crystal, symmetry, functional, Sb 5p orbital occupancy per atom, Sb 5p-band center vs. VBM (occupied states) [eV], O 2p orbital occupancy per atom, O 2p-band center vs. VBM (occupied states) [eV]
La1 O4 Sb1, "I41/a, #88", r²SCAN, 1.1, -3.51, 4.9, -1.61